Calculated properties

perovskite cell of 8 CaTiO3 units with co-substitution of 4 Ca by Na and 4 Ti by Ta, one quasirandom arrangement, vanishing stress tensor, sp. gr. P1, pseudocubic directions labeled so that a ≤ b ≤ c by LDA (remark: the same calculation in r2SCAN+rVV10 missed its lab check; the perovskite cell's tilts and polarity may come from its cation order; the cell is polar, so this may be a frozen ferroelectric's response) => soft phonon frequency for polarization along a 149 cm⁻¹, wavenumber of the soft transverse optical phonon polarised along b 131 cm⁻¹, soft phonon frequency for polarization along c 111 cm⁻¹, ratio of the soft-mode dielectric strength to the ionic permittivity along a 0.10, relative contribution of the soft mode to the lattice dielectric constant along b 0.11, relative weight of the soft mode in the phonon part of the permittivity (E ∥ c) 0.17
rutile TiO2 with 2 In for Ti and 1 O vacancy in 16 formula units, lowest arrangement found, stress-free, space group P1, the ideal rutile cell's axes a ≤ b by r²SCAN+rVV10 (remark: this method missed its lab check; the rutile cell can't hold a distortion that may lower it; undoped rutile TiO2 comes out much too soft) => soft phonon frequency for polarization along a 225 cm⁻¹, wavenumber of the soft transverse optical phonon polarised along b 132 cm⁻¹, soft phonon frequency for polarization along c 67 cm⁻¹, ratio of the soft-mode dielectric strength to the ionic permittivity along a 0.19, relative contribution of the soft mode to the lattice dielectric constant along b 0.12, relative weight of the soft mode in the phonon part of the permittivity (E ∥ c) 0.50